Simulation summary

1. AlCuHf₄N₂ [P-6m2]: r2SCAN quadrupole coupling size (Al) 16.1 MHz, highest NQR line (Al) 4.83 MHz, field gradient Vzz (N) -0.34 ×10²¹ V/m², field gradient's asymmetry (N) 0.00, quadrupole coupling size (N) 0.168 MHz, highest NQR line (N) 0.126 MHz
2. PuNiC2 [Amm2]: r2SCAN resistivity times mean free path along worst axis 84.8 ×10⁻¹⁶ Ω m²
3. GeRhTe [P2₁/c]: r2SCAN electron density of states mass 0.72 m_e, effective density of conduction states at 300 K 1.5e+19 per cm³, distance to the next conduction band 0.00 eV, hole mass 0.36 m_e, hole density of states mass 0.77 m_e, effective density of valence states at 300 K 1.7e+19 per cm³
4. Rh₇Si₆Y₄ [Im-3m]: r2SCAN interband ε2 (0.5 eV) 43, interband ε2 (0.75 eV) 29, interband ε2 (1 eV) 20, interband ε2 (1.25 eV) 16, interband ε2 (1.5 eV) 17, interband ε2 (2 eV) 26
5. trigonal In₂S₃: r2SCAN+rVV10 energy above hull 34 meV/atom, cohesive energy 3.64 eV/atom, density 4.78 g/cm³ [measured: density 4.75 g/cm³ (γ, layered, stabilised with As); In2S3 (I41/amd): cohesive energy 3.45 eV per atom (heats of formation)]
6. Ca2NBr [R-3m]: r2SCAN quadrupole coupling size (N) 0.480 MHz, highest NQR line (N) 0.360 MHz, field gradient Vzz (Br) 9.85 ×10²¹ V/m², field gradient's asymmetry (Br) 0.00, quadrupole coupling size (Br) 73.5 MHz, highest NQR line (Br) 36.8 MHz
7. FeCo2AuN [P4/mmm]: r2SCAN absorption of a small sphere in water (400 to 700 nm) 14 μm²/μm³, absorption of a small sphere in water (700 to 1350 nm) 5.9 μm²/μm³
8. Cu₂Se₂Sr [Fddd]: r2SCAN hole mass (along b) 0.34 m_e, hole mass (along c) 0.59 m_e, hole mass (along a) 0.66 m_e
9. K4Na2BiSb [P-6m2]: HSE06 calculated least direct gap 0.65 eV, calculated band gap with spin-orbit coupling 0.16 eV, calculated least direct gap with spin-orbit coupling 0.16 eV
10. Ga₂Ir₂Mg [P4/mbm]: r2SCAN mean Bader basin volume (Mg) 6.3 Å³, mean Bader basin volume (Ir) 22.7 Å³, mean Bader basin volume (Ga) 12.3 Å³
11. IrPd₂Te₄ [C2/m]: r2SCAN (remark: elastically unstable) elastic constant (C44) 1.8 GPa, elastic constant (C55) 26.0 GPa, elastic constant (C66) 20.6 GPa, elastic constant (C15) -14.7 GPa, elastic constant (C25) 1.7 GPa, elastic constant (C35) 3.0 GPa
12. TlBr [Cmcm]: r2SCAN+rVV10 mean Bader charge (Tl) 0.66 e, mean Bader charge (Br) -0.66 e